[PBEsol+U] monoclinic ordered Sn₀.₅Si₀.₅O₂ (space group #14): atomic volume = 10.0 Å³/atom